DFT results

Q: What does r²SCAN give for CaPt$_2$Zn (R$\bar{3}$m, No. 166)?
A: The λ at the reflectance dip is 610 nm and the R$_{min}$ at the reflectivity dip is 50 %.

Q: What does r2SCAN+rVV10 give for Sb$_3$Sn$_4$ (R$\bar{3}$m, No. 166)?
A: The plasma frequency ω$_p$ is 5.72 eV, the v$_F$,rms is 10.6 ×10⁵ m/s, the resistivity–mean free path product (ρλ) is 17.2 ×10⁻¹⁶ Ω m², the ω$_p$,min is 4.42 eV, the maximum plasma frequency is 6.26 eV and the ρλ along the most favorable axis is 14.8 ×10⁻¹⁶ Ω m².

Q: What does r2SCAN+SOC give for Ge$_2$S$_6$Si (Ibam, No. 72)?
A: The VB spin splitting is 0.00 meV, the valence-band spin-splitting constant is 0.00 eV Å, the spin splitting Δ$_{CB}$ is 0.00 meV and the spin-splitting parameter α of the conduction band is 0.00 eV Å.

Q: What does r2SCAN+U give for monoclinic AsFeO$_4$?
A: The mean Fe Bader volume is 8.6 Å^3, the mean As Bader volume is 7.3 Å^3 and the mean O Bader volume is 14.8 Å^3.